We ran PBEsol on HSE06 geometries on C on B's site next to C on N's site in BN [F-43m] (charge +1, spin 1/2, about Cs symmetry, nucleus: B with 3 N at 1.53 to 1.54 Å and 1 C at 1.72 Å, 1.72 Å from the atom with the most spin) and found that its isotropic ¹¹B hyperfine coupling a is 5.22 MHz, its axial ¹¹B hyperfine coupling b (A∥ = a + 2b) is 7.06 MHz, its quadrupole coupling eQVzz/h of ¹¹B is 0.36 MHz and its net spin on the atom (in its Voronoi cell) is 0.062 electrons.

We ran LC-ωPBE-D3(BJ)/SMD//B3LYP-D4 on HF-induced splitting of Al(NH₂)₂(NH₃)-NHAl(NH₂)₂(NH₃) (AlN model cluster) at its Al–N bond with H₃O⁺ as co-reactant under aqueous conditions (route starting with metal binding of the new group, in 1 M pre-associated etchant with 3 extra explicit solvent waters) (remark: this method missed its lab check; the change with temperature is unreliable; the metal has fewer neighbors than in many solids, so may react far more easily than its film; the metal may hold too few waters; ωB97M-V's barriers on metals are below measured ones; forms with a further bridge, which can be much lower, were left out) and found that its log10 of the Eyring rate per bond in s⁻¹ (80 °C, 1 mol/L of preassociated etchant) is 1.2.

We ran DFT (r2SCAN) on a Zn atom (bonded to 4 O; 3.11 Å from the defect) at an O vacancy (charge +2; the missing O was bonded to 2 In and 2 Zn; nearest metals In at 2.0 Å, In at 2.2 Å, Zn at 2.6 Å, Zn at 2.9 Å and Zn at 3.1 Å) in amorphous phase of In-Ga-Zn-O with 3:1:1 cation stoichiometry (remark: such values missed their lab check; a learned potential made the glass; includes a lasting rearrangement of the glass) and found that its quadrupole coupling C_Q of ⁶⁷Zn is -10.2 MHz and its field-gradient asymmetry η is 0.61.

When the reaction Al(C2H5)* + H* → Al* + C2H6* on Al/Ru-terminated RuAl(110) is calculated with RPBE//rev-vdW-DF2, the activation barrier from the separately adsorbed reactants is 1.94 eV.

We ran PBEsol ΔSCF on HSE06 geometries on an N atom (bonded to 3 Si at 1.85 to 1.87 Å and 1 Se at 1.93 Å; bonded to the added Se; 3.4 Å into the amorphous Si3N4 from the interface) at an N dangling bond (backed by two Si) with Se in place of the N (charge +2; 5.3 Å into the amorphous Si3N4 from the interface) in a stack of Si₃N₄ capped with SiO₂ (remark: atoms' shifts narrowly missed their lab check; one small model of the interface) and found that its core-level N 1s binding-energy shift (relative to the mean line inside the amorphous Si3N4 without the defect) is 2.17 eV, its initial-state part of the N 1s shift (relative to the mean line inside the amorphous Si3N4 without the defect) is 2.83 eV and its final-state (screening) part of the N 1s shift (relative to the mean line inside the amorphous Si3N4 without the defect) is -0.66 eV.

We ran DFT (r2SCAN) on an O atom (bonded to 3 In; 2.63 Å from the defect) at interstitial H (charge -1; as H on metal; nearest metals Zn at 1.6 Å, In at 2.1 Å, In at 2.6 Å, In at 3.0 Å and In at 3.4 Å) in amorphous In-Ga-Zn oxide (In:Ga:Zn = 2:1:2) (remark: such values missed their lab check; a learned potential made the glass; usually not the lowest form at this charge) and found that its quadrupole coupling C_Q of ¹⁷O is 4.92 MHz and its field-gradient asymmetry η is 0.17.

When interstitial N diffusion along the (011) twin boundary in MnP-type NiSi is calculated with DFT (r2SCAN) (remark: not checked against measurements; some host atoms leave their sites in the lowest form), the migration barrier (along [100]) is 1.22 eV, the migration barrier (along [01-1]) is 1.22 eV, the migration barrier in the easiest direction minus the bulk's is 0.33 eV and the migration barrier in the easiest direction minus the bulk's, plus the segregation energy is -0.15 eV.

We ran r2SCAN+rVV10 on the reaction O-H* + ZrCl4 → O-ZrCl3* + HCl (first ligand exchange) on hydroxylated bixbyite In₂O₃(111), with 3.4 bridging OH per nm² (simulation cell of area 1.78 nm²) and found that its highest occupied level of the slab (before the step, relative to vacuum) is -5.77 eV, its lowest unoccupied level of the slab (before the step, relative to vacuum) is -4.03 eV, its highest occupied level of the slab (after the step, with any gaseous product gone, relative to vacuum) is -6.53 eV and its lowest unoccupied level of the slab (after the step, with any gaseous product gone, relative to vacuum) is -4.83 eV.

We ran HSE06 on r2SCAN geometries on an extra Sb atom in amorphous sp²-bonded BN (mean over cells' lowest sites) (remark: not checked against measurements; the glass is a bond-switching model; the guest binds to a flaw of the glass in some cells; an electronic state is unsure) and found that its transition level above valence band (0/-1) is 2.21 eV.

When an O interstitial next to an O interstitial in monoclinic zirconia (charge +1, at a 3-fold site of O, C1 symmetry, local vibrational mode: the 2nd highest of 2, mainly a stretch of O-O) is calculated with DFT (r2SCAN) (remark: its lab check passed, but had no case like this), the harmonic wavenumber is 927 cm-1, the harmonic wavenumber (¹⁸O in place of ¹⁶O at both of the defect's O) is 901 cm-1 and the harmonic wavenumber (¹⁸O in place of ¹⁶O at an O 1.47 Å from the defect's O) is 902 cm-1.

We ran LAK on r2SCAN geometries on an O atom (bonded to 1 In, 1 Ga and 1 Zn; 3.60 Å from the defect) at an O vacancy (charge 0; the missing O was bonded to 1 In, 1 Ga and 2 Zn; nearest metals In at 1.6 Å, Ga at 1.9 Å, Zn at 2.1 Å, Zn at 2.1 Å and Zn at 3.5 Å) in amorphous In-Ga-Zn oxide (In:Ga:Zn = 1:3:6) (remark: such values missed their lab check; a learned potential made the glass) and found that its quadrupole coupling C_Q of ¹⁷O is 3.27 MHz.

We ran r2SCAN+rVV10 + harmonic transition-state theory on rescaled r2SCAN geometries and vibrations on interstitial Ar (Arᵢ) diffusion in Ru₂Al₃ [I4/mmm] (along [001], the slowest diffusion direction) (remark: not checked against measurements; the small cell strains the interstitial, raising its energy; the small cell strains the saddle, raising its energy; a lower path may have been missed; most of the impurity would be trapped at vacancies, so a measured diffusivity would be lower) and found that its log10 of the diffusivity in m²/s (100 °C) is -32.3, its log10 of the diffusivity in m²/s (400 °C) is -20.5, its log10 of the diffusivity in m²/s (800 °C) is -15.1, its activation energy of diffusion (Arrhenius slope at 400 °C) is 1.94 eV and its log10 of the diffusion prefactor D0 in m²/s (400 °C) is -6.0.